- MgHgTh2N4 [Pmm2]: SCAN theoretical bandgap energy 0.00 eV
- Cu2HgSiSSe3 [Cm]: DFT-r2SCAN theoretical bandgap energy 0.37 eV
- Mg3Zn3SSe2Te3 [Pm]: DFT-r2SCAN theoretical bandgap energy 1.88 eV
- Ag2SnGeBr6 [R3], under uniaxial strain of -4.5% in the [0001] direction: DFT-HSE06 theoretical bandgap energy 3.54 eV